First-principles data

r²SCAN molecular dynamics run on Si in Fd-3m, No. 227, Si PKA, primary knock-on atom with 4 bonds to Si, given 15.7 eV of kinetic energy along [0.03 -1 0.37], 43° from head-on with a bonded neighbor, aimed 1.2 Å wide of the Si atom 4.3 Å ahead, one 144-atom simulation at 0 K finished: distance of the struck atom from its site (at 36.55 fs) = 2.72 Å, distance of the struck atom from its site (at 55.32 fs) = 2.81 Å, distance of the struck atom from its site (at 83.66 fs) = 2.69 Å
HSE06 on r²SCAN geometries run on CdS in P63mc, prismatic stacking fault on (11-20), with a shift of 1/2[1-101], repeated every 29 Å (remark: not checked against measurements; a shift away from the gap comes only from the repetition) finished: theoretical band gap narrowing = 0.044 eV, valence band edge relative to the perfect crystal's = 0.067 eV, conduction band edge relative to the perfect crystal's = 0.023 eV
r²SCAN+rVV10 run on polar orthorhombic (Pca21) ZrO2 with Si on 6.25% of the cation sites and Ce on 6.25% of the cation sites, σ = 0, Zr28Si2Ce2O64 SQS (one configuration), monodomain, direction 1 = longest axis, direction 3 = +P defined from the fluorite structure finished: clamped-ion piezoelectric constant e33 = 0.57 C/m², internal-strain part of the piezoelectric constant e33 = -2.67 C/m², clamped-ion elastic constant C33 = 418 GPa
DD-r²SCAN run on wurtzite GaN, Au dopant on a Ga site, N↑ − N↓ equivalent to 1 μB at q = -1 and 0 μB at q = -2 (remark: such values missed their lab check) finished: relaxation energy (charge -1, from the geometry of charge -2) = 0.49 eV, Huang Rhys factor (charge -1, from the geometry of charge -2) = 19, effective phonon energy (charge -1, along the -1/-2 configuration coordinate) = 20 meV, relaxation energy (charge -2, from the geometry of charge -1) = 0.52 eV, Huang Rhys factor (charge -2, from the geometry of charge -1) = 21, effective phonon energy (charge -2, along the -1/-2 configuration coordinate) = 19 meV
CCSD(T)//ωB97X-D3(BJ) run on the gas-phase dissociative ionization e⁻ + Si(SiH3)Cl → Si(SiH3) + Cl⁺ + 2 e⁻ (remark: not checked against measurements) finished: thermochemical threshold energy at 0 K = 17.17 eV
HSE06 run on β-Ga2O3, Zn dopant on a Ga site, charge 0, spin 1/2, on the Ga site with 4 O at a mean 1.84 Å, about Cs symmetry, nucleus: Ga with 6 O at 1.94 to 2.09 Å, 3.71 Å from the atom with the most spin (remark: the isotropic part lacks core polarization) finished: isotropic ⁶⁹Ga hyperfine coupling a = -3.35 MHz, axial ⁶⁹Ga hyperfine coupling b (A∥ = a + 2b) = 0.33 MHz
PBE0-D3(BJ)//ωB97X-D3(BJ) run on the gas-phase dissociation CH2OH → HOCH + H, parent molecule: hydroxymethyl radical (remark: not checked against measurements) finished: bond dissociation energy at 0 K = 3.67 eV
r2SCAN run on SiGe (F-43m) with Ga replacing 3.7% of the Ge atoms (8.7×10²⁰ cm⁻³), periodically doped ordered alloy, neutral impurities, r2SCAN cell parameters from before doping, excluding SOC (remark: not checked against measurements) finished: energy of the conduction valley at L relative to the band edge (undoped host) = 0.421 eV, change on doping in the energy of the conduction valley at L relative to the band edge = 0.006 eV
r²SCAN+rVV10 run on wurtzite GaN with Zn on 4.17% of the cation sites and Ge on 4.17% of the cation sites, stress-free, one quasi-random Ga44Zn2Ge2N48 cell finished: mean Born effective charge of Ga (perpendicular to c) = 2.64 e, mean Born effective charge of Ga (along c) = 2.77 e, mean Born effective charge of Zn (perpendicular to c) = 1.87 e, mean Born effective charge of Zn (along c) = 2.01 e, mean Born effective charge of Ge (perpendicular to c) = 3.07 e, mean Born effective charge of Ge (along c) = 3.22 e
binary-encounter-Bethe (BEB) theory on Hartree-Fock orbitals with an ωB97M-V threshold run on gaseous CoF2Cl, name: chlorodifluorocobalt (remark: not checked against measurements; Hartree-Fock's electronic state may differ from DFT's) finished: total electron-impact ionization cross section at 15 eV = 0.283 Å², total electron-impact ionization cross section at 20 eV = 1.44 Å², total electron-impact ionization cross section at 30 eV = 3.67 Å², total electron-impact ionization cross section at 50 eV = 5.95 Å², total electron-impact ionization cross section at 70 eV = 6.79 Å², total electron-impact ionization cross section at 100 eV = 7.06 Å²
r²SCAN+rVV10//rev-vdW-DF2 run on bond scission of adsorbed N2H4 that gives NH2NH* and H* on rhodium (211) (remark: not checked against measurements; the slab's lower magnetic state isn't used) finished: reaction energy (each species adsorbed separately) = -0.46 eV
r²SCAN+rVV10 run on W(CO)6 adsorbed on hydroxylated monoclinic HfO2(-111), with 2.3 terminal OH and 2.3 bridging OH per nm², coverage 0.76 per nm², intact (remark: not checked against measurements; a bond of the surface opens) finished: adsorption energy (negative if bound) = -1.26 eV
PBEsol on HSE06 geometries run on InGaZnO4 in P2/m, No. 10, pair made of a Sn dopant on an In site and a vacant In site, Ga and Zn ordered in rows, charge -1, spin 1/2, on the In site with 6 O at a mean 2.19 Å and the In site with 6 O at a mean 2.19 Å, about C1 symmetry, nucleus: In with 6 O at 2.09 to 2.26 Å, 2.23 Å from the atom with the most spin (remark: the isotropic part lacks core polarization) finished: isotropic ¹¹⁵In hyperfine coupling a = -85.7 MHz, axial ¹¹⁵In hyperfine coupling b (A∥ = a + 2b) = -1.72 MHz
transition-state theory on RPBE with r²SCAN+rVV10's prefactor run on single W adatom on a pseudomorphic Pt monolayer on W(110) (remark: not checked against measurements; the added element's arrangement is assumed) finished: rate per path of hopping in the easiest direction (25 °C) = 1.4e-08 s⁻¹, rate per path of hopping in the easiest direction (100 °C) = 0.00018 s⁻¹, rate per path of hopping in the easiest direction (250 °C) = 8.0 s⁻¹, rate per path of hopping in the easiest direction (400 °C) = 3100 s⁻¹
r²SCAN with HSE06 band edges run on 4H-SiC, P interstitial, dopant-favourable growth limit, μ_P − μ_P(elemental) = 0 eV (remark: a lower state may be missing; not checked against measurements) finished: formation energy with Fermi level at valence band top (charge +2) = 6.32 eV, formation energy with Fermi level at valence band top (charge +1) = 7.09 eV, formation energy with Fermi level at valence band top (charge 0) = 9.40 eV, formation energy with Fermi level at valence band top (charge -1) = 11.70 eV, formation energy with Fermi level at valence band top (charge -2) = 15.24 eV, formation energy with Fermi level in mid gap = 8.66 eV
r²SCAN ΔSCF run on Ti3AlC(001)/a-HfO2/Ti3AlC(001) MIM structure, O atom (bonded to 3 Hf at 1.97 to 2.08 Å; 4.1 Å into the amorphous HfO2 from the electrode's outer plane) in a stack (remark: atoms' shifts narrowly missed their lab check; one small model of the interface; the stack's own moments are left out; the oxide's binding energies are probably too high) finished: core-level O 1s binding energy (from the Fermi level, calibrated to one measured line) = 531.18 eV